DFT results

DFT (r2SCAN) predicts that SrMg5Te6 (C2/m) has a calculated smallest direct gap of 1.895 eV.
DFT (LDA) predicts that GaCl (gallium monochloride) (Cmcm) (+1.6% uniaxial strain along [001]) (remark: doubtful: it relaxed to a cell whose proportions differ from the given one's by over 8%; without LO-TO splitting) has a highest zone-center phonon of 311 cm-1.
DFT-PBEsol gives vacancy-ordered double perovskite Rb2PtCl6 (Fm-3m) a lowest optical phonon at the zone centre (negative if imaginary) of 45.14 cm⁻¹.
MN15-L gives LaAgCdSb2 (P3m1) (at 4 GPa) (remark: doubtful: the gap is so narrow that the bands may be crossed or inverted) a calculated band gap of 0.03 eV.
DFT-PBEsol predicts that Rb2InBiBr6 (R3) has a hole mass (harmonic mean over directions) of 0.177 m_e, a shear modulus (Hill average) of 4.75 GPa, a Young's modulus (Hill average) of 12.90 GPa, an elastic constant C11 of 23.95 GPa, an elastic constant C12 of 14.69 GPa and an elastic constant C13 of 12.95 GPa.
DFT (r2SCAN) predicts that ScGe2 (scandium digermanide) (Cmcm) (+1.2% uniaxial strain along [001]) has a longest distance from Ge to its first shell of neighbours of 3.063 Å and a mean transverse strain of -0.335 %.
DFT-PBEsol predicts that NiTiAl2 (P3m1) has a density of states within about 0.2 eV of the Fermi level of 0.704 states/eV per atom, a mean Fermi velocity of 2.435 10⁵ m/s, a shear modulus (Hill average) of 31.74 GPa, a Young's modulus (Hill average) of 87.35 GPa, an elastic constant C11 of 175.4 GPa and an elastic constant C12 of 84.72 GPa.
DFT (LDA) predicts that ordered Ta0.5Nb0.5Co2B2 (Cmmm) has a volume of 9.3 Å³/atom.
LDA+SOC predicts that Sc2VAlN (P4/mmm) has a magnetic moment of 0.13 μB/atom.
DFT (r2SCAN) predicts that niobium gallium carbide MAX phase has a resistivity from phonons at 300 K (in the basal plane) of 18.68 μΩ cm, a resistivity from phonons at 300 K (along c) of 52.81 μΩ cm, an electron-phonon coupling constant λ of 0.427 and an electrons' mean free path at 300 K of 5.962 nm.
DFT (r2SCAN) gives Mg2ZnC3N6 (C2/m) a static dielectric constant of 10.8.
hybrid DFT (HSE06) gives Na2TlInF6 (R3) a calculated band gap of 5.24 eV.